Calculations on hexagonal Ga3Pt4Ge4 (P6_3mc) with r2SCAN yield a theoretical density of 11.00 g/cm^3, a ΔE vs. competing phases of 25 meV atom⁻¹, an atomization energy per atom of 4.70 eV atom⁻¹ and an electronic density of states at the Fermi level N(EF) of 0.30 per eV per atom.

Calculations on Ti35N36 (P3m1) with PBEsol yield a theoretical density of 5.49 g/cm^3, a ΔE vs. competing phases of 22 meV atom⁻¹ and an electronic density of states at the Fermi level N(EF) of 0.40 per eV per atom.

With r2SCAN, we obtain for orthorhombic HfCdBa2O5 (Pmma) a theoretical density of 7.20 g/cm^3, a ΔE vs. competing phases of 78 meV atom⁻¹ and an atomization energy per atom of 5.72 eV atom⁻¹.

Calculations on monoclinic W3TeSe5 (Cm) with r2SCAN+rVV10 yield a theoretical density of 9.15 g/cm^3 and an atomization energy per atom of 5.09 eV atom⁻¹.

With r2SCAN, we obtain for cubic Li12SiCl16 (I-43m) a theoretical density of 2.06 g/cm^3, a ΔE vs. competing phases of 71 meV atom⁻¹ and an atomization energy per atom of 3.42 eV atom⁻¹.

Calculations on monoclinic Nb5LiO8 (P2_1/c) with r2SCAN yield a theoretical density of 5.31 g/cm^3, a ΔE vs. competing phases of 124 meV atom⁻¹ and an atomization energy per atom of 6.50 eV atom⁻¹.

Calculations on Rb2CdO2 (Pbcn) with r2SCAN yield a theoretical density of 4.94 g/cm^3, a ΔE vs. competing phases of -23 meV atom⁻¹ and an atomization energy per atom of 2.90 eV atom⁻¹.

Calculations on rhombohedral SiC (R3m) with r2SCAN+rVV10 yield a theoretical density of 3.23 g/cm^3, a ΔE vs. competing phases of -321 meV atom⁻¹ and an atomization energy per atom of 6.58 eV atom⁻¹. In the lab, SiC (2H, P63mc) shows a density of 3.214 g/cm³. In the lab, SiC (phase not stated) shows a cohesive energy of 6.34 eV per atom.

Calculations on Mn2Co8Ir10B (R3m) with r2SCAN yield a theoretical density of 15.59 g/cm^3, a ΔE vs. competing phases of 101 meV atom⁻¹, an atomization energy per atom of 5.83 eV atom⁻¹ and an electronic density of states at the Fermi level N(EF) of 0.59 per eV per atom.

Calculations on monoclinic B4C (Cm) with r2SCAN yield a theoretical density of 2.54 g/cm^3, a ΔE vs. competing phases of -42 meV atom⁻¹ and an atomization energy per atom of 6.60 eV atom⁻¹. Experimentally, B4C (R-3m) has a density of 2.52 g/cm³ (pore-free) and a cohesive energy of 3020 kJ/mol, or 6.26 eV per atom.

Calculations on murashkoite (FeP) with r2SCAN yield a theoretical density of 6.36 g/cm^3, a ΔE vs. competing phases of -74 meV atom⁻¹, an atomization energy per atom of 4.47 eV atom⁻¹ and an electronic density of states at the Fermi level N(EF) of 0.10 per eV per atom. When it is measured, the density is 6.07 g/cm³ (MnP type, 298 K).

Calculations on monoclinic BiMo2O10 (P2_1/m) with r2SCAN+rVV10 yield a theoretical density of 5.10 g/cm^3, a ΔE vs. competing phases of 133 meV atom⁻¹ and an atomization energy per atom of 4.76 eV atom⁻¹.

With r2SCAN, we obtain for monoclinic Sr4Ba2C9 (C2/m) a theoretical density of 4.42 g/cm^3, a ΔE vs. competing phases of 8 meV atom⁻¹ and an atomization energy per atom of 5.47 eV atom⁻¹.

With r2SCAN, we obtain for monoclinic Ga7Mn3 (C2/m) a theoretical density of 6.63 g/cm^3, a ΔE vs. competing phases of 148 meV atom⁻¹, an atomization energy per atom of 2.98 eV atom⁻¹ and an electronic density of states at the Fermi level N(EF) of 0.42 per eV per atom.

With r2SCAN+rVV10, we obtain for Sc8Te7 (I4/mmm) a theoretical density of 5.37 g/cm^3, an atomization energy per atom of 4.57 eV atom⁻¹ and an electronic density of states at the Fermi level N(EF) of 0.367 per eV per atom.

Calculations on trigonal YGeTe (P-3m1) with r2SCAN+D4 yield a theoretical density of 5.52 g/cm^3, a ΔE vs. competing phases of 218 meV atom⁻¹ and an electronic density of states at the Fermi level N(EF) of 0.19 per eV per atom.